formula  functional  remark  result
hexagonal Hf5Ge3(10-10) on tetragonal InGaSb2(100) [zincblende (110)]  r2SCAN+rVV10  this method failed a lab check: work of separation  W_sep 2.25 J m⁻²
Ta(110) on LaScO3(001) (orthorhombic perovskite structure)  r2SCAN+rVV10  -  interfacial separation 1.85 Å